| compound | symmetry | theory | atomic volume [Å3/atom] |
|---|---|---|---|
| Cs2LaBiSe4 | P2/m | TM | 34.5 |